crystal	space group	case	functional	remark	result	observed
Y5Ru2O12	C2/m	neutral missing Ru atom, under ruthenium-rich conditions	r²SCAN	-	unrelaxed formation energy 8.98 eV	-
Mg4In2N	I41/amd	(101) surface, ending in Mg over MgN, Mg and In	r²SCAN	-	tensile surface stress averaged over directions 1.0 N/m	-
Sr6TiO8	Fm-3m	Ho replacing Sr	r²SCAN with HSE06 band edges	further charges may be stable	unpaired electrons outside 4f shells (charge +1) 0.00; unpaired electrons outside 4f shells (charge 0) 1	-
4H-Ge(0001)	-	Ge-terminated, with Ge, pattern: 2 of 2 that end so beneath, from the bulk band edges	r²SCAN	-	electron affinity 4.51 eV	Ge (Fd-3m): electron affinity = 4.13 eV (300 K)
ordered MgTe0.25Se0.75	R3m	missing Se atom, site at 0 0 0.55, multiplicity 3, Wyckoff letter a	r²SCAN+rVV10 with HSE06 band edges	further charges may be stable	transition level above valence band (+2/0) 1.07 eV; transition level below conduction band (+2/0) 1.39 eV	-
ScTi2(001)	Cmcm	ScTi2-terminated, with ScTi2 beneath	r²SCAN	-	outer atoms move out from slab middle (Sc) 0.13 Å; outer atoms move out from slab middle (Ti) -0.18 Å	-
Ca0.9Sr0.1Ni4O8	R-3m	random alloy	r²SCAN+U	-	mean sizes of spin moments in atomic spheres (Ni) 0.43 μB	-
La5Ni2Al3(001)	Cmcm	Ni-terminated, with La2Al2 beneath	r²SCAN	-	work function 3.10 eV	-